DFT results

N dangling bond (backed by two Si) near the interface of Si₃N₄ on the polar faces of Al₀.₂₅Ga₀.₇₅N, 2.8 Å on the a-Si₃N₄ side of interface 1, Al₀.₂₅Ga₀.₇₅N(0001) metal face
functional: r²SCAN
remark: one site in one model; the same calculation in HSE06 missed its lab check
transition level above valence band of Al0.25Ga0.75N (0/-1): 1.01 eV

N_3≡Ge configuration, Ge substituting for the dangling-bond Ga, near the interface of SiO₂ on the polar Al₀.₂₅Ga₀.₇₅N faces, 0.6 Å deep in Al₀.₂₅Ga₀.₇₅N, measured from interface 1, its cation face (0001) adjoining SiO₂
functional: TASK
remark: one site in one model; one charge is only metastable; the defect moves or rebonds away from this site; the carrier is trapped on other atoms nearby; the same calculation in HSE06 missed its lab check
transition level above valence band of Al0.25Ga0.75N (-1/-2): 4.04 eV